- Ca2ZnGe2 in C2/m: r²SCAN shear modulus 40.9 GPa, elastic modulus 98.7 GPa, lateral contraction ratio ν 0.21, theoretical density 4.37 g/cm^3, bulk modulus 55.9 GPa, elastic anisotropy (universal index) 0.11
- Tb₃ONSe₂ in C2/m: r²SCAN shear modulus 45.6 GPa, elastic modulus 115 GPa, lateral contraction ratio ν 0.26, theoretical density 7.52 g/cm^3, bulk modulus 76.2 GPa, elastic anisotropy (universal index) 0.81
- YZr5 in Amm2: r²SCAN shear modulus 43.2 GPa, elastic modulus 110 GPa, lateral contraction ratio ν 0.28, theoretical density 6.11 g/cm^3, bulk modulus 81.8 GPa, elastic anisotropy (universal index) 0.10
- Sc4SiTe3 in P2/c: r²SCAN shear modulus 40.7 GPa, elastic modulus 101 GPa, lateral contraction ratio ν 0.25, theoretical density 5.02 g/cm^3, bulk modulus 66.7 GPa, elastic anisotropy (universal index) 0.36